{"compound": "YLa3", "space_group": "P6_3/mmc, No. 194", "system": "substitutional Sr on the Y site (Sr_Y), 1 in 6", "method": "PBE", "substitution energy [eV]": 0.41}
{"compound": "AlInAsP", "space_group": "P3m1, No. 156", "method": "PBE", "calculated smallest direct gap [eV]": 1.044}
{"compound": "HfZrO4", "space_group": "I-4m2", "system": "(100) surface, 8.0 Å film", "method": "optB88-vdW", "electron affinity [eV]": 2.99}
{"compound": "FeGa2S4", "space_group": "P-3m1", "method": "LDA", "density of states within about 0.2 eV of the Fermi level [states/eV per atom]": 0.594, "spin polarisation near the Fermi level [%]": -46.98, "largest spin moment on one atom [μB]": 3.167}
{"compound": "HgCuZr4", "space_group": "P4/mmm, No. 123", "method": "vdW-DF-cx", "density of states within about 0.2 eV of the Fermi level [states/eV per atom]": 0.842}
{"compound": "Ti3HfN4", "space_group": "R-3m, No. 166", "system": "neutral Ti monovacancy (V_Ti) (site 2 of 2), 32-atom cell", "method": "LAK", "density of states within about 0.4 eV of the Fermi level [states/eV per atom]": 0.328}
{"compound": "SnSi3Ge4", "space_group": "P3m1, No. 156", "system": "substitutional Ga on the Sn site (Ga_Sn), 1 in 4", "method": "GFN1-xTB (tight binding)", "density of states within about 0.4 eV of the Fermi level [states/eV per atom]": 0.130}
{"compound": "TaWMo", "space_group": "Amm2", "method": "r2SCAN", "formation energy [eV per atom]": -0.12}
{"compound": "brookite (TiO2)", "method": "PBE+U", "calculated smallest direct gap [eV]": 2.780, "expt.": "band gap 3.2 eV (brookite, direct)"}
{"compound": "Ta3Ga2", "space_group": "P4/mbm, No. 127", "method": "optB88-vdW", "calculated band gap [eV]": 0.00}
{"compound": "delafossite InCuO2", "method": "PBEsol", "calculated band gap [eV]": 0.23}
{"compound": "Al6PN2As3", "space_group": "P31m", "method": "r2SCAN", "formation energy [eV per atom]": -0.71}
{"compound": "WMoSi4", "space_group": "P21/m", "method": "PET-OMAD-S (machine-learned potential)", "formation energy [eV per atom]": -0.52}
{"compound": "Ag6ScZr", "space_group": "P-6m2, No. 187", "method": "MACE-MPA-0 (machine-learned potential)", "volume [Å³ per atom]": 18.8}
{"compound": "(10-10) ZrHfN2 surface", "space_group": "R-3m, No. 166", "system": "4.6 Å film", "method": "r2SCAN", "work function [eV]": 3.83}
{"compound": "ScInN2", "space_group": "R-3m", "system": "Al substituting for Sc, 1 in 7", "method": "PBE", "substitution energy [eV]": 2.10}